Computed values

Cd$_{2}$TeSe (P$\bar{4}$m2) by r²SCAN → length of lattice vector a 4.496 Å, c-axis length 6.324 Å
Mg$_{2}$H$_{2}$O$_{3}$ (P$\bar{3}$m1), 2D sheet, 2 layers by revTPSS → theoretical band gap 3.08 eV
CdZnTeSe (R3m) by PET-OMAD-S (machine-learned potential) (remark: doubtful: the cell and its end members may not have kept one structure) → mixing energy relative to CdZnSe$_{2}$ and CdZnTe$_{2}$ in the R3m structure -10.30 meV atom⁻¹
Ga$_{3}$N$_{2}$As (I$\bar{4}$m2), (100) slab, 5.3 Å film by PBE → electronic DOS in a window of about ±0.2 eV centered on the Fermi energy 0.150 states/eV per atom
HfSi$_{2}$N$_{4}$ (Pm) by PBE → theoretical band gap 2.34 eV
GeSi$_{3}$ (C2/m), (001) slab, 20.0 Å film, hydrogen-capped by r²SCAN → ionization energy 4.76 eV
β-Sn (I4$_{1}$/amd) by PBE → length of lattice vector a 5.931 Å, c-axis length 3.228 Å [observed: a = 5.83, c = 3.182 Å (β-Sn, polycrystal, matrix phase in melt-spun Sn-3.5Ag alloy, X-ray diffraction)]
Ga$_{2}$TeSe (Cm), 2D sheet, 2 layers by r²SCAN+D3(BJ) → cleaving energy 0.28 J m⁻²